Computed values

Q: What does ωB97X-D3(BJ) give for the gas-phase addition MoO2Br2 + SiCl(CH3)3 → MoO(Si(CH3)3(O))Br2Cl?
A: The 298 K reaction entropy at 1 bar is -172.9 J/(mol K) and the zero-point energy correction to the reaction enthalpy is 3.7 kJ/mol.

Task: estimate the ωB97X-D3(BJ) result for the exchange reaction Sn(CH3)4(g) + BH3(g) → SnH(CH3)3(g) + BH2CH3(g).
Answer: 298 K reaction entropy at 1 bar 27.9 J/(mol K) and zero-point energy correction to the reaction enthalpy 1.8 kJ/mol

Task: estimate the ωB97X-D3(BJ) result for the gas-phase reaction Ti(N(CH3)2)4 + cyclo[NHSiH2NHSiH2] → Ti(NHSiH2NHSiH2N(CH3)2)(N(CH3)2)3 (second reactant: a molecular model of a silazane ring of two Si; surface modeled: silicon nitride) (remark: a structure keeps a stray imaginary mode).
Answer: 298 K reaction entropy at 1 bar -177.7 J/(mol K) and zero-point energy correction to the reaction enthalpy 8.9 kJ/mol

Q: What does ωB97X-D3(BJ) give for the gas-phase ligand exchange GaH2F + SiH4 → GaH3 + SiH3F?
A: The 298 K reaction entropy at 1 bar is -0.9 J/(mol K) and the zero-point energy correction to the reaction enthalpy is -0.6 kJ/mol.